Calculated properties

PbF3 (R-3, No. 148) | hybrid DFT (HSE06) | calculated band gap 3.7 eV